Simulation summary

intermetallic V2Mn3Al [#123], substitutional Ni on the Mn site (next to 6 Mn and 8 V), 1 in every 12 substituted / r²SCAN (remark: doubtful) / density of states within about 0.4 eV of the Fermi level 0.609 states/eV per atom / spin polarisation near the Fermi level -61.80 % / net spin moment of the cell 5.307 μB / largest spin moment on one atom 2.188 μB
Hg2PCl2 [C2/m], Cu substituting for Hg (next to 1 Cl and 1 P), 1 in 12 / LMBJ / net spin moment of the cell 1.001 μB / largest spin moment on one atom 0.641 μB
SrCdSbBr [#166], neutral Cd interstitial, 32-site supercell, all Δμ = 0 relative to the elemental phases / r2SCAN+D3(BJ) / formation energy 1.66 eV
Ba3Au2Ge4 (barium gold germanide), slab cut parallel to the (001) plane, thickness ≈ 9 Å, indices referred to the ordered cell, Sr substituted for the outermost Ba / rev-vdW-DF2 / density of states within about 0.2 eV of the Fermi level 0.622 states/eV per atom